DFT results

Calculations on the (0001) surface of tellurium (P3<sub>1</sub>21) (t<sub>film</sub> = 6.0 Å) with r²SCAN yield an E<sub>vac</sub> − E<sub>CBM</sub> of 5.52 eV. In experiments on Te (P3121), the electron affinity is 4.44 eV (298 K). With LDA, we obtain for a sheet of Sb₂SSeTe (R3m, No. 160) (2 layers) (remark: doubtful) an E<sub>vac</sub> − E<sub>CBM</sub> of 5.60 eV. Calculations on the (11-20) surface of intermetallic ZnSnBi<sub>2</sub> (R3m) (t<sub>film</sub> = 4.6 Å) with PBEsol yield an E<sub>vac</sub> − E<sub>CBM</sub> of 4.12 eV. Calculations on a 2D slab of WSeTe (R3m) (4L) with r²SCAN+D3(BJ) (remark: doubtful) yield an E<sub>vac</sub> − E<sub>CBM</sub> of 3.27 eV. With PBE, we obtain for the (110) surface of germanium diselenide (I-42d) (t<sub>film</sub> = 8.6 Å) an E<sub>vac</sub> − E<sub>CBM</sub> of 4.62 eV. With SCAN, we obtain for a 2D slab of Hf<sub>3</sub>SnS<sub>6</sub>Se<sub>2</sub> an E<sub>vac</sub> − E<sub>CBM</sub> of 6.06 eV. Calculations on the (010) surface of AgCuS (Cmcm) (10.1 Å film) with vdW-DF-cx yield an E<sub>vac</sub> − E<sub>CBM</sub> of 4.54 eV. With PBEsol, we obtain for the (10-10) surface of aluminum gallium nitride (Al<sub>5</sub>GaN<sub>6</sub>) (P31m) (t<sub>film</sub> = 4.7 Å) an E<sub>vac</sub> − E<sub>CBM</sub> of 3.51 eV.